Within r2SCAN meta-GGA, a Zn atom (bonded to 5 O; 3.73 Å from the defect) at an O vacancy holding two H (charge +2; as one H on metal and a hydroxyl; the missing O was bonded to 2 Ga and 1 Zn; nearest metals Ga at 1.8 Å, Ga at 1.9 Å, Zn at 2.5 Å, Zn at 3.9 Å and Ga at 3.9 Å) in glassy InGaZnO4 (remark: such values missed their lab check; a learned potential made the glass; the sign means little, as η is near 1) is found to have a ⁶⁷Zn quadrupolar coupling constant C_Q of -28.3 MHz and a η_Q of 0.99.